compound	system	theory	remark	in-plane infrared intensity I_x + I_y per cell [km/mol]
otherwise H-covered Si(110)	band of the antisymmetric Ge-H stretch of GeH3 bonded to Ge (one mode per cell) at the reacting site before the step GeH3* → GeH* + H2(g) (at two bonded surface atoms (Ge-GeH3 and Ge-H)), 1.3 nm² cell	PBEsol	not checked against measurements; rough, from few k-points	170